We ran r²SCAN on near-interfacial V_N (S added) in Si₃N₄/Si(001) (Si side of interface 1, d = 0.1 Å) (remark: one site in one model; shallow levels aren't counted) and found that its q for all EF within the Si band gap is 1 e.